Computed values

Formula  Space group  Case  Functional  Remark  Result
hexagonal intermetallic HfPdNiAl  P-6m2  neutral Ni-on-Pd antisite (Ni_Pd), 32-site supercell, all Δμ = 0 relative to the elemental phases  r2SCAN+rVV10  -  defect formation energy 0.4 eV
tetragonal intermetallic CaPtCuGa2  I-4m2  (100) face, 8.2 Å thick film  HSE  -  theoretical bandgap energy 0.0 eV
orthorhombic yttrium tantalum iridium antimonide (YTaIr2Sb2)  Pmn21  (100) face, 11.2 Å thick film  r²SCAN  -  electron affinity (EA) 3.9 eV
monoclinic TaGaOCl4  C2  two-dimensional structure, layer count 1  HISS+SOC  -  theoretical smallest valence-to-conduction band gap at the same k-point 3.488 eV; direction-averaged hole mass mh (harmonic mean) 0.702 m_e
trigonal ZrW2O8 (zirconium tungstate)  P-3m1  -  HSE12s+SOC  doubtful  direction-averaged hole mass mh (harmonic mean) 2.865 m_e
MnFeGe  Cmcm  -  r²SCAN  doubtful  mean atomic volume 13 A^3/atom
monoclinic BiInSb2Te6  Pm  -  r2SCAN+rVV10  doubtful: it includes the strain energy of another functional's geometry  E_form -0.2 eV/atom
rhombohedral hafnium zirconium nitride (Hf3Zr4N7)  R3  neutral Zr vacancy (V_Zr) (site 1 of 2), 28-site supercell, all Δμ = 0 relative to the elemental phases  r²SCAN  doubtful  defect formation energy 1.9 eV